First-principles data

PbBi2Nb2O9 [Cmc21] by Meep, on r²SCAN with the gap of HSE06 -> efficiency of a flat lens's zone at 532 nm 54.7 %
rhombohedral MoS$_{2}$ by HSE06+D3 -> theoretical band gap 1.24 eV